Calculated properties

Al₄GeAs₂Se in I-42m / AK13 / conduction-band effective mass 0.44 m_0
Ir₂SrO₆ in P-31m, shear strain of +5.4% between the [11-20] and [1-100] directions / r2SCAN / density of states within about 0.2 eV of the Fermi energy 0.506 states/eV per atom / spin polarization ratio near the Fermi energy 50.76 % / largest atomic spin magnetic moment 0.486 μ_B
Sn3Si7 in R3m / GFN1-xTB (tight binding) / wavenumber of the lowest-lying optical phonon at the Brillouin zone centre (negative if imaginary) 27.70 1/cm
Zr₃Te₂Se in R32 / HISS / wavenumber of the lowest-lying optical phonon at the Brillouin zone centre (negative if imaginary) 120.1 1/cm
Al₂ZnAgCa in Imm2, at the lattice parameters of SrAgZnAl₂ / HSE06 / calculated band gap Eg 0.00 eV
Hg₅CdS₂Se₄ in P1, biaxially strained by +1% in the (001) plane, cell otherwise fixed / r2SCAN+D3(BJ) / E_strain 2.061 meV/atom / mean in-plane stress σ∥ (positive = tensile) 1.162 GPa
HfTaCN in R3m / r2SCAN-L / calculated band gap Eg 0.00 eV
V₂MoC₂ in R-3m / OFR2 / density of states within about 0.2 eV of the Fermi energy 0.747 states/eV per atom